Computed values

Formula & Space group & System & Method & Remark & Result \\
\hline
cation-ordered rock-salt Li3NbO4 & - & - & r2SCAN & - & formation enthalpy -2.63 eV atom⁻¹ \\
Fe8Co7Ni & Pm-3m & (210) surface & r2SCAN & - & surface energy γ 2.79 J m⁻² \\
Sb4As3Se & Pm & - & r²SCAN+rVV10 & - & theoretical energy gap 0.00 eV \\
tetragonal W2Ga5 & P4/mbm & - & r²SCAN+rVV10 & - & mean atomic volume 15.8 Å^3/atom \\
orthorhombic Ga2Ti8GeO21 & Imm2 & - & B3LYP, of the electrons alone, at long wavelengths & - & refractive index n 1.947; Δn 0.630 \\
cubic LuHfRhIr & F-43m & - & LDA & - & density ρ 15.80 g/cm³; energy relative to competing phases 31 meV atom⁻¹; DOS at EF 0.56 per eV per atom \\
hexagonal Ra2PbTiO6 & P63/mmc & - & r2SCAN & - & splitting between the lowest and next conduction bands at the conduction band minimum 0.41 eV; smallest energy separation to the next band among states near the valence band maximum 0.00 eV; minimum eigenvalue of the hole effective-mass tensor 5.03 m_0; effective hole mass mh* along the direction of largest mass 22.72 m_0; splitting between the spin-up and spin-down valence band maxima 0.00 eV; VB1–VB2 splitting at the VBM 0.03 eV \\
trigonal Ge5Sb2Te8 & - & - & r²SCAN+rVV10 & - & mean atomic volume 28.4 Å^3/atom \\
tetragonal Cs3LiMgSe2I2 & I-4m2 & - & r²SCAN+rVV10 & - & density ρ 4.37 g/cm³; energy relative to competing phases 5 meV atom⁻¹; atomisation energy per atom 3.20 eV atom⁻¹ \\
tetragonal TlBiS4 & P4/nbm & - & r²SCAN+rVV10 & - & mean atomic volume 24.1 Å^3/atom \\
rhombohedral Mg4Nb2WO12 & R-3 & - & r2SCAN & without LO-TO splitting & highest optical phonon frequency at Γ 868 cm⁻¹ \\
K3La2O4 & P-3m1 & - & r2SCAN & - & formation enthalpy -2.50 eV atom⁻¹ \\
cubic TiNb3N4 & Pm-3m & - & r2SCAN & - & theoretical energy gap 0.00 eV \\
NiGeO3 & R-3 & - & r²SCAN+U+rVV10 & - & modulus of rigidity (G) 108 GPa; modulus of elasticity in tension 278 GPa \\
Sc5TiN6 & C2/m & - & linear response in r²SCAN & - & dimensionless e-ph coupling constant 0.25 \\
tetragonal TaMo3 & P4/mmm & (1 1 3)-oriented surface & r2SCAN & - & surface energy γ 3.31 J m⁻² \\